First-principles data

When N adatom on Si-terminated CoSi2(111) (fluorite structure), one per surface cell (cleavage plane chosen to leave the surface layer 0.77 Å above the adjacent (Co) layer, 147 Å² in-plane cell) is calculated with DFT-r2SCAN, the average Co–N bond length between deposited atoms and the substrate is 1.96 Å and the average Si–N bond length between deposited atoms and the substrate is 1.73 Å.